First-principles data

According to RPBE//r2SCAN+rVV10, the reaction O-H* + SiH3(NiPr2) → O-SiH3* + HNiPr2 (first ligand exchange) on hydroxylated monoclinic-phase ZrO$_2$(-111) slab with 2.3 on-top OH, 2.3 bridging OH and 2.3 H$_2$O per nm² (1.33 nm² supercell) (remark: not checked against measurements; other bonds change too) has an adsorption energy before reaction (negative if bound) of 0.97 eV, a reaction energy (from the separated reactants to the separated products) of 0.22 eV, a reaction energy (from the separated reactants to the adsorbed products, before desorption) of 0.37 eV and a desorption energy of the gaseous product of -0.15 eV.
At the HSE06-D3(BJ)//r2SCAN+rVV10 level, the etch step (*Ge)2(*SiH)Ge• + CF3I(g) → (*Ge)2(*SiH)GeI + CF3(g) (the dangling bond taking I from CF3I) on dimerized Si$_{0.5}$Ge$_{0.5}$(100)-(2×1) with all dimer atoms singly capped by hydrogen (cell area 1.22 nm²) (remark: not checked against measurements; one random arrangement of the alloy) shows an adsorption energy before reaction (negative if bound) of -0.41 eV, a reaction energy (from the separated reactants to the separated products) of -0.56 eV, a reaction energy (from the separated reactants to the adsorbed products, before desorption) of -0.68 eV and a desorption energy of the gaseous product of 0.12 eV.